DFT results

formula  space group  system  theory  remark  result
Al1 N1  -  substitutional arsenic on the nitrogen site, chemical potentials referenced to the elemental phases  HSE06 hybrid DFT  not checked against measurements  formation energy ΔE_f with the Fermi level at the center of the bandgap 5.40 eV; favored charge state for the Fermi level at the gap center 0.00 e; formation energy (charge +3, Fermi level at VBM) 3.12 eV; formation energy (charge +2, Fermi level at VBM) 3.61 eV; formation energy (charge +1, Fermi level at VBM) 4.15 eV; formation energy (charge 0, Fermi level at VBM) 5.40 eV
gas-phase reaction Sn(OtBu)4 + H2O → Sn(OH)(OtBu)3 + tBuOH  -  -  r2SCAN-D4//PBE0-D3(BJ)  not checked against measurements  enthalpy change of the reaction at 298 K 8.6 kJ/mol
SiHOH adsorbed on Si-terminated tetragonal WSi2(112)  -  -  optB88-vdW//rev-vdW-DF2  the same calculation in rev-vdW-DF2 missed its lab check  formation energy taking H2O(g), SiH4(g) and H2(g) as reference states -1.38 eV
perovskite SrTiO3 supercell of 4 formula units with 2 Ti replaced by Er and 1 O removed  -  cell relaxed to zero stress, most favorable configuration found, in space group Pm, pseudocubic coordinate system with a ≤ b ≤ c  PBEsol on r2SCAN+rVV10 geometries  not checked against measurements  mean Z*_aa(Er) 4.50 e; mean Er BEC along b 4.44 e; mean Born effective charge Z*_cc of Er 4.15 e; mean Z*_aa(O) -2.62 e; mean O BEC along b -2.72 e; mean Born effective charge Z*_cc of O -2.32 e
SiO2 on biaxially strained Si0.75Ge0.25(110) (in-plane lattice constant of Si)  -  Si dangling bond (backed by three Si, a centre of the Pb family) near the interface, 0.9 Å into the Si0.75Ge0.25 from interface 1, total charge 0, reaction: Si• + HF → Si-F + H  r2SCAN meta-GGA  one path at one site in one model; the released atom ends up bonded, not free; not checked against measurements  energy change from the isolated neutral dangling bond and gaseous HF to the initial state -0.08 eV; transition-state energy relative to the isolated neutral dangling bond and gas-phase HF 0.95 eV; final-state energy relative to the isolated neutral dangling bond and gas-phase HF -0.25 eV; energy of the separated products relative to the separated reactants 0.26 eV
aqueous conversion of [B(HPO4)(OH)2]⁻ (trigonal planar, singlet, ligand bound by 1 phosphoryl O, protonated at phosphoryl O) to [B(H2PO4)(OH)3]⁻ (tetrahedral, singlet, ligand bound by 1 phosphoryl O, protonated at phosphoryl O ×2)  -  balanced by liquid water; ligand, in any protonation state: phosphate  ωB97M-V/SMD//B3LYP-D4 with no outer waters  not checked against measurements  standard ΔG at 25 °C 19.4 kJ/mol
As1 Ge1 Se1  Pnna  interstitial nickel atom, optimal growth conditions for doping, Ni at -0.64 eV on a chemical-potential scale where the pure element is 0  r2SCAN+rVV10 with HSE06 band edges  a lower state may be missing; the defect may not keep this charge in a larger cell; not checked against measurements  formation energy (charge +3, Fermi level at VBM) 0.73 eV
gaseous RuO2I  -  name: iododioxoruthenium  ωB97M-V//ωB97X-D3(BJ)  -  ruthenium 4d content of the orbital vacated by vertical electron removal 66 %; oxygen 2p content of the orbital vacated by vertical electron removal 19 %; ruthenium 5s content of the orbital vacated by vertical electron removal 9 %; iodine 5p content of the orbital vacated by vertical electron removal 4 %; RMS radius of the orbital vacated by vertical ionization 1.3 Å